Calculated properties

r²SCAN on r²SCAN+rVV10 geometries run on substrate-free Hf0.5Zr0.5O2 film 8 cation layers thick, cut parallel to the (110) plane of the tetragonal P42/nmc crystal, indexed on a 3.6 × 3.6 × 5.2 Å cell, Hf and Zr in alternate planes, bare (remark: not checked against measurements) finished: energy of the crystal that it was cut from relative to the bulk monoclinic (P21/c) phase = 114.1 meV per cation
LDA on r²SCAN+rVV10 geometries run on vacuum-separated ZrO2 (001) slab containing 6 cation planes and constructed from the non-centrosymmetric orthorhombic structure (space group Pca2_1), polar axis c, with 2 NH3 taken up on each face per 27 Å² cell, faces named by its polarization as cut (remark: not checked against measurements) finished: energy of the crystal that it was cut from relative to the bulk monoclinic (P21/c) phase = 40.1 meV per cation
PBEsol on r²SCAN+rVV10 geometries run on substrate-free HfO2 film 8 cation layers thick, cut parallel to the (001) plane of the tetragonal P42/nmc crystal, indexed on a 3.6 × 3.6 × 5.2 Å cell, with 2 H2O taken up on each face per 25 Å² cell (remark: not checked against measurements) finished: energy of the crystal that it was cut from relative to the bulk monoclinic (P21/c) phase = 134.8 meV per cation